First-principles data

Compound, Space group, Functional, Calculated least direct gap [eV]
AlSbO4, Pna21, HSE, 3.96